Within HSE06 hybrid DFT, substitutional Gd on the Ti site in anatase (titanium(IV) oxide) (remark: this charge state isn't settled) is found to have a Gd–O nearest-neighbour bond length for charge +3 of 2.06 Å, an off-center distance of the Gd dopant, charge state +3 of 0.65 Å, a Gd–O nearest-neighbour bond length for charge +2 of 2.12 Å, an off-center distance of the Gd dopant, charge state +2 of 0.15 Å, a Gd–O nearest-neighbour bond length for charge +1 of 2.14 Å and an off-center distance of the Gd dopant, charge state +1 of 0.16 Å. Within HSE06 hybrid DFT, substitutional Gd on the Zr site in monoclinic hafnium zirconate (HfZrO$_{4}$) (space group P2$_{1}$, #4) (ordered alloy) is found to have a Gd–O nearest-neighbour bond length for charge +1 of 2.16 Å, an off-center distance of the Gd dopant, charge state +1 of 0.12 Å, a Gd–O nearest-neighbour bond length for charge -1 of 2.19 Å and an off-center distance of the Gd dopant, charge state -1 of 0.06 Å.